Calculated properties

According to HSE06 hybrid DFT, TaCu (Pm-3m) has a density of states within about 0.2 eV of the Fermi energy of 0.226 states/eV per atom and a Fermi velocity averaged over the Fermi surface of 4.617 10⁵ m/s.

According to LDA (VWN), NbNiNO (P4/nmm) has a density of states within about 0.2 eV of the Fermi energy of 0.503 states/eV per atom.